{"formula": "half-Heusler ErPdBi", "xc": "r2SCAN", "magnetic moment [μB per atom]": 0.96}